Simulation summary

At the r²SCAN+rVV10 level, titanium(IV) sulfide (space group P-3m1) shows a lowest zone-center optical phonon frequency (negative if imaginary) of 136.0 cm^-1.